{"formula": "amorphous InGaZnO4 of low density (4.75 g/cm³)", "case": "Zn atom (bonded to 4 O at 1.89 to 2.09 Å), defect-free, quenched sample 7", "xc": "LAK on r2SCAN geometries", "remark": "such values missed their lab check; a learned potential made the glass", "⁶⁷Zn C_Q [MHz]": 24.6}